According to RPBE//rev-vdW-DF2, the reaction AlH3Cl* → AlH3* + Cl* on Mo(110) (remark: this method puts whole depositions too far uphill; a bond is so stretched that an adsorbate may be little more than its pieces) has a reaction energy with each species adsorbed separately of -0.23 eV.

According to optB88-vdW//rev-vdW-DF2, the reaction CCHCHO* + O* → CCHCO* + OH* on Ru(0001) (remark: not checked against measurements) has a reaction energy with each species adsorbed separately of 0.65 eV.